We ran r²SCAN+rVV10 on the (010) surface of TiPtGe2 (Pmc21) (12.9 Å film) and found that its work function is 4.89 eV. We ran r²SCAN on a film with its surfaces parallel to the (10-11) planes of intermetallic Nb6Ni7 (~8 Å thick, outermost Nb replaced by Ta) and found that its work function is 4.27 eV. When the (100) surface of SrAg2GeSi (I4mm) (6.6 Å film) is calculated with vdW-DF2, the work function is 4.16 eV. When a monoclinic V6C5(110) slab (#12) (thickness t = 12.5 Å) is calculated with PBEsol, the work function is 3.46 eV.